| compound | theory | remark | result |
|---|---|---|---|
| Fm-3m Ir(111) on top of Fm-3m ZrO2(111) | r2SCAN+rVV10 | this method failed a lab check: work of separation | interface separation energy 1.48 J m⁻² |
| P63/mmc Ru(10-10) on Pm-3m BaSnO3(100) | r2SCAN+rVV10 | this method failed a lab check: work of separation | interface separation energy 2.44 J m⁻² |
| P63/mmc Ti(0001) on top of R-3m GaGeTe(0001) | r2SCAN+rVV10 | this method failed a lab check: work of separation | interface separation energy 1.43 J m⁻² |
| Fm-3m TiN(100) on P42/mnm IrO2(110) | r2SCAN+rVV10 | - | interface separation energy 2.54 J m⁻²; shortest interatomic distance across the interface 1.89 angstrom; work function of TiN minus that of IrO2 -3.23 eV |